Simulation summary

Formula & System & Method & Remark & Activation energy (Ea) relative to the adsorbed reactant state [eV] & Reverse activation energy relative to the separately adsorbed products [eV] & Apparent activation barrier, referenced to the gas-phase reactant [eV] & ETS(covered) − ETS(clean), both relative to the gas phase [eV] \\
\hline
elementary step SiCl2* → SiCl* + Cl* on Si-covered Ru(0001) with 15.7 preadsorbed Si atoms per nm² & 1.02 nm² cell & RPBE//rev-vdW-DF2 & the layer is metastable & 0.36 & 0.45 & -1.07 & 1.31 \\